Simulation summary

With GGA-PBE, we obtain for ordered Hf<sub>0.25</sub>Ti<sub>0.75</sub>Si<sub>2</sub> (space group No. 21) (-3.6% equibiaxial strain in (001)) (remark: doubtful) an energy relative to the unstrained cell of 55.76 meV/atom.